Computed values

B3LYP-D4/C-PCM with no outer waters gives the aqueous [Ce(C10H12N2O8)(H2O)2] complex (distorted dodecahedral, singlet, ligand bound by 2 amine N and 4 carboxyl O; ligand, in any protonation state: ethylenediaminetetraacetate) a Ce–O(carboxy) bond length, shortest of 2.263 Å, a maximum bond length d(Ce–O) to the ligand's carboxyl oxygen of 2.285 Å, a shortest Ce–N bond length to the ligand's amine N donors of 2.682 Å, a longest Ce–N(amine) bond length of 2.693 Å, a r_min(Ce–O_water) of 2.527 Å and a longest Ce–O(H2O) bond of 2.532 Å.